{"compound": "Cr at the Σ11 (113)[1-10] symmetric tilt grain boundary of fcc Rh", "system": "substituting on the most compressed Rh site, one solute atom per 0.84 nm²", "method": "r2SCAN", "remark": "this method missed its lab check", "segregation energy relative to a substitutional site in bulk Rh (negative = favorable segregation) [eV]": 0.00}
{"compound": "titanium at the coherent heterophase boundary joining the (111) plane of rhodium to the (0001) plane of ruthenium", "system": "one solute atom per 0.75 nm², matched at 1:1 surface cells, rotated by 0°, Ru strained by -0.6% and -0.6%", "method": "PBEsol", "remark": "not checked against measurements; an idealized interface, with no sites tried inside the Ru", "energy change on moving the solute from a substitutional site in bulk Rh to the most stable segregation site [eV]": 0.12}
{"compound": "Cu segregated to the coincidence interface between Rh(111) and N-terminated wurtzite AlN(000-1)", "system": "one solute atom per 0.75 nm², matched at 4:3 surface cells, rotated by 30°, AlN strained by -0.1% and -0.1%", "method": "PBEsol", "remark": "not checked against measurements; an idealized interface, with no sites tried inside the AlN", "energy change on moving the solute from a substitutional site in bulk Rh to the most stable segregation site [eV]": -0.54}
{"compound": "Rh(111)/double-layer graphene coincidence interface containing Mg", "system": "one solute atom per 0.81 nm², matched at 13:16 surface cells, rotated by 13.9°, graphene strained by -1.6% and -1.6%", "method": "r2SCAN+rVV10", "remark": "not checked against measurements; an idealized interface, with no sites tried inside the graphene", "energy change on moving the solute from a substitutional site in bulk Rh to the most stable segregation site [eV]": -0.62}